At the HSE06 level, the (010) surface of TlCNS in Pbcm (13.3 Å film) shows a calculated min. direct gap of 3.151 eV.